Calculated properties

crystal & space group & system & method & remark & result \\
\hline
monoclinic ordered W0.5Mo0.5O3 & P21/m & -3% uniaxial strain along [001], other dimensions held & rev-vdW-DF2 & - & mean nearest-neighbour distance 1.787 Å; minimum distance from Mo to its nearest neighbors 1.684 Å; maximum distance from Mo to its first-shell neighbors 2.102 Å \\
orthorhombic SnSi2O6 & C222 & at 10 GPa & GGA-PBE & doubtful & hole eff. mass (directional harmonic avg.) 2.836 mₑ \\
monoclinic BaLaBiCl8 & C2 & - & GGA-PBE & - & calculated E_g (direct) 3.220 eV \\
trigonal NbWMo & P3m1 & -3% biaxial strain in the (0001) plane, other dimensions held & PET-OMat-S (machine-learned potential) & - & strain energy 54.00 meV per atom; mean in-plane stress σ_∥ (positive = tensile) -18.82 GPa \\